DFT results

Calculations on the (11-20) face of K6Mg3As4S13 in R3c with r2SCAN yield an E_surf of 0.52 J/m^2. Calculations on the (10-14) face of SnBiAsS in R3m with r2SCAN+rVV10 yield an E_surf of 0.46 J/m^2. Calculations on the (130) face of Sr4Al6WO16 in I-4 with r2SCAN (remark: perhaps lowered by a distortion) yield an E_surf of 1.28 J/m^2. Calculations on the (11-20) face of LiGaGe6 in P6_1 with r2SCAN+rVV10 (remark: perhaps lowered by a distortion) yield an E_surf of 1.01 J/m^2. Calculations on the (111) face of In2TiS5 in C2/m with r2SCAN+rVV10 yield an E_surf of 0.48 J/m^2. Calculations on the (100) face of BaPd3Sb4 in Cmcm with r2SCAN yield an E_surf of 0.52 J/m^2. With r2SCAN, we obtain for the (111) face of pyrite-type PdF2 an E_surf of 0.76 J/m^2. Calculations on the (11-1) face of ZrTi3O8 in P2 with r2SCAN yield an E_surf of 1.16 J/m^2. Calculations on the (10-10) face of Mn3Ni2Rh in P-3m1 with r2SCAN yield an E_surf of 2.34 J/m^2. With r2SCAN, we obtain for the (001) face of LiAl3P2S2 in P-4m2 an E_surf of 0.54 J/m^2. Calculations on the (31-2) face of Cs3Bi2NbV2O12 in Cc with r2SCAN (remark: perhaps lowered by a distortion) yield an E_surf of 0.41 J/m^2. Calculations on the (0001) face of U2Mo in P6/mmm with LDA yield an E_surf of 2.53 J/m^2. With r2SCAN, we obtain for the (11-20) face of Dy3NiAl3Ge2 in P-62m (NSP calculation) an E_surf of 1.28 J/m^2. With PBEsol, we obtain for the (110) face of Li12MgZn12In4Ge16 in I-43m an E_surf of 0.59 J/m^2. With r2SCAN+rVV10, we obtain for the (001) face of Ag3CuSi2Te6 in P-1 an E_surf of 0.32 J/m^2. With r2SCAN, we obtain for the (10-13) face of Ta2CuZn3 in P6_3/mmc an E_surf of 2.22 J/m^2.